Simulation summary

At the DFT (PBEsol) level, Pt1 Ta1 (Pm-3m, No. 221) (remark: doubtful: two programs disagree under PBEsol) shows a refractive index at 589 nm of 0.673, a refractive index at 193 nm of 1.935 and an extinction coefficient at 193 nm of 2.889. At the r2SCAN meta-GGA level, Hf1 O10 V2 W1 (P4, No. 75) shows a refractive index at 589 nm of 2.624, an extinction coefficient at 589 nm of 0.096 and a refractive index at 193 nm of 1.969. At the r2SCAN meta-GGA level, Fe4 Ga1 Ti3 (P4/mmm, No. 123) (remark: doubtful: two programs disagree under PBEsol) shows a refractive index at 589 nm of 5.161, an extinction coefficient at 589 nm of 2.938 and an extinction coefficient at 193 nm of 2.429. At the r2SCAN meta-GGA level, Cu1 Nb1 S3 (R-3, No. 148) (remark: doubtful: two programs disagree under PBEsol) shows a refractive index at 589 nm of 2.819. At the DFT (PBEsol) level, Co5 Hf4 Y1 (P4/mmm, No. 123) (remark: doubtful: two programs disagree under PBEsol) shows a refractive index at 589 nm of 3.218, an extinction coefficient at 589 nm of 2.938, a refractive index at 193 nm of 1.419 and an extinction coefficient at 193 nm of 2.802. At the r2SCAN meta-GGA level, Mo2PtCo5 (Amm2) (remark: doubtful: two programs disagree under PBEsol) shows a refractive index at 589 nm of 5.430, an extinction coefficient at 589 nm of 5.220 and an extinction coefficient at 193 nm of 2.278. According to r2SCAN meta-GGA, Nb3 Pb2 Ti3 (R32, No. 155) (remark: doubtful: two programs disagree under PBEsol) has a refractive index at 589 nm of 3.291. At the r2SCAN meta-GGA level, Mn3 Nb1 Ti2 (P4/mmm, No. 123) (remark: doubtful: two programs disagree under PBEsol) shows a refractive index at 589 nm of 5.080 and an extinction coefficient at 589 nm of 3.207. At the DFT (PBEsol) level, Ta3Co5 (Cmmm) (remark: doubtful) shows a refractive index at 589 nm of 4.368, an extinction coefficient at 589 nm of 3.756 and an extinction coefficient at 193 nm of 2.746. At the r2SCAN meta-GGA level, RuO2 (P42/mnm) (+6.75% shear strain between [100] and [001]) shows a refractive index at 589 nm of 0.546 and a refractive index at 193 nm of 2.004. According to DFT-LDA, In2 Pb1 Rb2 Sn1 (P4mm, No. 99) has a refractive index at 589 nm of 3.595, a refractive index at 193 nm of 0.389 and an extinction coefficient at 193 nm of 1.264. According to r2SCAN meta-GGA, As1 Co1 Pd1 (F-43m, No. 216) (remark: doubtful: two programs disagree under PBEsol) has a refractive index at 589 nm of 2.486 and a refractive index at 193 nm of 1.716. According to TM, Co1 Ga2 Hg1 Sr1 (P4/mmm, No. 123) (remark: doubtful) has a refractive index at 589 nm of 4.133. At the DFT (PBEsol) level, Nb3W4Mo (P4/mmm) (-3% uniaxial strain along [110]) (remark: doubtful: two programs disagree under PBEsol) shows a refractive index at 589 nm of 3.532 and an extinction coefficient at 589 nm of 3.776. At the SCAN level, Hg1 Pb3 Te4 (P4/mmm, No. 123) (at a pressure of 2 GPa) (remark: doubtful) shows a refractive index at 589 nm of 4.315 and an extinction coefficient at 589 nm of 4.454. At the MS2 level, Au1 In3 Zr2 (R-3m, No. 166) (remark: doubtful) shows a refractive index at 589 nm of 3.411.